Simulation summary

| Formula | Space group | Case | Theory | Remark | Result |
|---|---|---|---|---|---|
| Pb2SnBr6 | R-3m | Ga substituting for Sn, 1 in 4 | rVV10 | doubtful: the moment doesn't fit the electron count, so bands are partly filled on this k-mesh | net spin magnetization integrated over the cell 0.778 Bohr magnetons; max. atomic spin moment ms 0.251 Bohr magnetons |
| YInO3 | Pnma | (001) surface, 10.9 Å film | PBEsol | doubtful: the cell isn't fully relaxed | ionisation energy 5.7 eV |